A (001) slab of Pd₄Te [P4̄2₁c, #114] (5.7 Å thick) was studied in HSE06, where its calculated bandgap equals 0.0 eV.
Within PBEsol, a substitutional La impurity at the Ba site in BaMg₂Ga₆ [Immm, #71] (on 1 of 4 sublattice sites) is found to have a density of states within about 0.4 eV of the Fermi energy of 0.333 states/eV per atom.
Within BLYP, the (100) surface of La2WO6 [Pmn21] (11.0 Å film) is found to have a calculated direct band gap of 3.063 eV.
Zr₄HF₃ [I4̄2m, #121] was studied in SevenNet-0 (machine-learned potential) (remark: doubtful: it relaxed to a cell whose proportions differ from the given one's by over 8%), where its mean atomic volume equals 16 Å³ per atom.
Within r2SCAN, a (100) slab of NpAsTe [P4/nmm, #129] (4.1 Å thick) is found to have a density of states within about 0.2 eV of the Fermi energy of 0.537 states/eV per atom, a spin polarization near the Fermi level of 47.99 % and a max. atomic spin moment ms of 3.699 μ_B.
Within EV93, CsYMnBr6 [P312] is found to have a max. atomic spin moment ms of 4.470 μ_B.
Within MACE-MPA-0 (machine-learned potential), the (10-11) surface of Co5Te6 [R-3] (16.2 Å film) is found to have a γ_surf of 0.5 J m⁻².
Within r2SCAN+SOC, a substitutional B impurity at the N site in marcasite-type RuN₂ (on 1 of 16 sublattice sites) (remark: doubtful: it includes the strain energy of another functional's geometry) is found to have a substitution energy E_sub of 0.2 eV.